DFT results

Sn4AsTeSe2 in P2/m by r2SCAN+rVV10 => real part of the relative permittivity at 633 nm -9.7, imaginary relative permittivity (2nk) at 633 nm 54
Ag5InY6 in Cmmm, no. 65 by DFT (r2SCAN) => real part of the relative permittivity at 633 nm -2.1, imaginary relative permittivity (2nk) at 633 nm 9.7